Simulation summary

Formula; Space group; Case; Functional; Remark; Result
baddeleyite-type HfO2; -; Ba_Hf-V_O pair, charge -1, spin 1/2, on the O site with 3 Hf at a mean 2.08 Å, about C1 symmetry, nucleus: Hf with 6 O at 2.07 to 2.19 Å, with the most spin; DD-PBE0 on HSE06 geometries; "hardly checked against measurements for such a metal; the orbital term is left out, and may be large; the isotropic part lacks core polarization"; "Hf-177 isotropic HFCC 237 MHz; axial part (A∥ − A_iso)/2 of the ¹⁷⁷Hf hyperfine tensor 15.5 MHz"
amorphous InZnO_x (In/Zn = 1/5); -; "O atom (of a hydroxyl; neighbours Zn at 1.95 Å (which has 4 O), Zn at 2.07 Å (4 O), Zn at 2.17 Å (4 O); H at 1.011 Å; 1.01 Å from the defect) at interstitial H (charge +1; as a hydroxyl; nearest metals Zn at 2.3 Å, Zn at 2.4 Å, Zn at 2.8 Å, Zn at 2.8 Å and Zn at 2.8 Å), broadening = 1 eV, energy calibrated to expt. ZnO peak"; r2SCAN with a full core hole; "such values missed their lab check; a learned potential made the glass"; "O K-edge absorption threshold (taken at a cross-section of 0.25 Mb) 533.40 eV; E_centroid (O K-edge XAS, 528–548 eV) 539.59 eV; E_peak (O K-edge XAS, peak 1 of 2) 535.3 eV; O K-edge NEXAFS peak energy (2nd peak out of 2) 539.4 eV"
Pd2In; Pnma; -; RPBE; not checked against measurements; "ballistic-limit conductance per cross-sectional area, current crossing the (111) plane 0.559 ×10¹⁵ S/m²; orientation-averaged ballistic conductance per unit area 0.549 ×10¹⁵ S/m²"
cubic La2O3; Ia-3; Ca on La's site, on the 24d site with 6 O neighbours at a mean 2.45 Å, with the pure elements as reservoirs; rev-vdW-DF2 with HSE06 band edges; not checked against measurements; "defect formation energy with E_F halfway between the VBM and CBM 1.99 eV; energetically most favorable charge state, Fermi level halfway between VBM and CBM -1 e"
second intermediate in the F⁻-mediated aqueous cleavage of the Si-O bond of the SiO2 model cluster SiF3-OSiH3; -; "4 further explicit waters, etchant at 1 mol/L, associative path; at this point: adduct"; B3LYP-D4/C-PCM; -; Si–O_LG distance (LG: leaving group) 1.739 Å
monoclinic ZrO2; P21/c; S_O, charge +1, spin 1/2, on the O site with 3 Zr at a mean 2.09 Å, about C1 symmetry, nucleus: O with 3 Zr at 2.07 to 2.17 Å, 3.03 Å from the atom with the most spin; r2SCAN on HSE06 geometries; "this charge is never the stable one; in a test radical the isotropic part was over 25% off the all-electron value"; "¹⁷O A_iso -7.35 MHz; ¹⁷O dipolar hyperfine coupling T (A∥ = a_iso + 2T) -4.14 MHz"
α-cristobalite SiO2(101) at a hydroxyl coverage of 4.9 nm⁻² (one OH per silanol Si); -; "reaction O-AlMe2* + MeOH → O-AlMe(OMe)* + CH4 (co-reactant's ligand exchange; following O-H* + AlMe3 → O-AlMe2* + CH4; the grafted Al is bonded to one O and one OH of the surface), computational cell spanning 1.63 nm^2"; r2SCAN+rVV10; not checked against measurements; "adsorption energy E_ads of the reactant (negative = exothermic) -1.05 eV; E_rxn (non-interacting reactants to non-interacting products) -1.02 eV; reaction energy at the best site found, after byproduct desorption and relative to the separated reactants -1.94 eV; reaction energy ΔE_r before product desorption, referenced to the separated reactants -1.34 eV; gaseous product desorption energy 0.32 eV"
the reaction CH3CNCH2* → CH3CN* + CH2* on Ni/Si-terminated NiSi(010) (axes b < a < c); -; -; harmonic transition-state theory on rev-vdW-DF2; this method missed its lab check on barriers; "base-10 logarithm of the forward reaction rate constant in s⁻¹ at 200 °C 2.6; base-10 logarithm of the forward reaction rate constant in s⁻¹ at 300 °C 4.7; base-10 logarithm of the forward reaction rate constant in s⁻¹ at 400 °C 6.1; log10 k_b (s⁻¹ per site, unit coverages) at 300 °C -0.6"
Ir(111), with a quarter layer of O in fcc hollows (2×2); -; "O atom (in C3CoNO4; bonded to C; O-C 1.17 Å) of reacted Co(CO)3(NO) (split into C2CoNO3 (on Ir) and CO (on Ir and O)), coverage 0.98 per nm²"; r2SCAN ΔSCF on r2SCAN+rVV10 geometries; "its lab check passed, but had no case like this; other products may be lower"; E_B(O 1s) (E_F = 0, calibrated to one experimental line) 531.00 eV
Ta3N5; Cmcm; Ir_Ta, 8f site, CN = 6 (N), mean bond length 2.09 Å, elemental-referenced Δμ_Ir = -0.44 eV and Δμ_Ta = -1.68 eV; r2SCAN with HSE06 band edges; not checked against measurements; "E_f(q = -1, E_F = E_VBM) 6.91 eV; E_f(q = -2, E_F = E_VBM) 8.46 eV; defect formation energy with E_F halfway between the VBM and CBM 5.78 eV"
amorphous In-Ga-Zn-O (In:Ga:Zn = 2:1:3); -; O atom (bonded to 2 In and 2 Zn at 2.04 to 2.16 Å), melt-quench model no. 5, without defects; r2SCAN with semicore states; "such values missed their lab check; a learned potential made the glass"; NQCC C_Q for ¹⁷O 3.41 MHz
beta-Ga2O3; -; Zn_Ga-Zn_Ga pair, charge -1, spin 1/2, on the Ga site with 4 O at a mean 1.84 Å and the Ga site with 4 O at a mean 1.84 Å, about Cs symmetry, nucleus: Zn with 4 O at 1.89 to 1.99 Å, part of the defect, 1.99 Å from the atom with the most spin, mean of 2 alike; HSE06; -; "C_Q(⁶⁷Zn) 22.0 MHz; electric field gradient asymmetry parameter 0.64; atomic spin population (Voronoi partitioning) 0.005 electrons; atomic s spin population ρ_s (PAW sphere) -0.004 electrons; spin-up minus spin-down p occupation in the atom's PAW sphere -0.006 electrons; integrated d spin density inside the atomic PAW sphere 0.014 electrons"
the Ni adatom on Ni/Si-terminated δ-Ni2Si(101); -; ideal cut, lowest-energy termination; r2SCAN; "this method missed its lab check on pure metals' adatoms; a lower path may exist; may include the magnetism of the slab's underside; uses lower magnetic states in which it wasn't relaxed"; "migration energy perpendicular to [010] 1.24 eV; Q_⊥ (E_f + E_m) for diffusion perpendicular to [010], stoichiometric crystal at 300 °C 1.88 eV"
clean C54 TiSi2(001) surface; -; O atom (bonded to 2 Si and Ti of the surface) of reacted Mo(CO)6 (split into C6MoO5 (on Si and Ti) and O (on Si and Ti)), θ = 0.64 nm⁻²; PBEsol ΔSCF on r2SCAN+rVV10 geometries; "not checked against measurements; the thin slab distorts; the surface is metastable, as it has a lower form; other products may be lower"; core-level shift (CLS) of O 1s, after addition of the surface's pre-adsorption work function, with respect to O bound to C in the free hexacarbonylmolybdenum(0) molecule -4.40 eV
Br-covered Mo(211) at a coverage of 4.1 Br atoms/nm², starting from the clean surface; -; in-plane supercell area: 0.97 nm2; r2SCAN+rVV10; r2SCAN+rVV10's magnetism here may be an artefact; number of severed backbonds in the slab cell 0
MoSi2; I4/mmm; Co_Si, chemical potentials bounded by the elemental phases or spontaneous vacancy formation, competing compounds not considered; PBEsol on r2SCAN geometries; "not checked against measurements; may not be converged with the cell's size"; "solution energy of Co under Mo-rich conditions, relative to bulk Co 1.45 eV; solution energy of Co under Si-rich conditions, relative to bulk Co 2.35 eV"